According to r2SCAN meta-GGA, yttrium gold germanide (Y2AuGe) [Amm2, orthorhombic] has an interband ε_2 at 3 eV of 8.3 and an interband ε_2 at 5 eV of 10.
According to r2SCAN+U, SrLaFeSnO6 [Pc, monoclinic] has a strontium electric field gradient (V_zz) of -4.91 ×10²¹ V/m², a η of the EFG at Sr of 0.47, a magnitude of the Sr quadrupole coupling constant of 36.2 MHz, a highest Sr NQR frequency of 5.92 MHz, a lanthanum electric field gradient (V_zz) of -11.0 ×10²¹ V/m² and a η of the EFG at La of 0.33.